DFT results

- the gas-phase dissociation WClBr3 → WClBr2 + Br: ωB97M-V//ωB97X-D3(BJ) (remark: not checked against measurements) bond cleavage energy at 0 K 3.13 eV
- gas-phase dissociation ZnCpEt → ZnCp + C2H5: B2GP-PLYP-D3(BJ)//ωB97X-D3(BJ) (remark: not checked against measurements) bond cleavage energy at 0 K 2.74 eV
- gas-phase dissociation BMe2(OEt) → BMe2 + OEt: B2GP-PLYP-D3(BJ)//ωB97X-D3(BJ) (remark: not checked against measurements; a structure keeps a stray imaginary mode) bond cleavage energy at 0 K 5.80 eV
- the gas-phase dissociation SbH2Cl → SbHCl + H: B2GP-PLYP-D3(BJ)//ωB97X-D3(BJ) (remark: not checked against measurements) bond cleavage energy at 0 K 2.61 eV